When the C–F complex (C(Si)–F(C)) in 4H-SiC (P6_3mc, no. 186) (on the hexagonal site of Si and the quasi-cubic site of C, net spin 1 μB at charge +2 and 0 μB at charge +1) is calculated with DD-r²SCAN (remark: may be a broken-symmetry spin state; such values missed their lab check), the vertical PL energy, conduction band electron captured by the defect at q = +2 is 1.10 eV, the Franck-Condon photoionization energy for electron release from charge +1 is 2.25 eV, the vertical emission energy for radiative capture of a hole by the defect in charge state +1 is 1.25 eV and the vertical optical transition energy for hole ionization at q = +2 is 2.40 eV.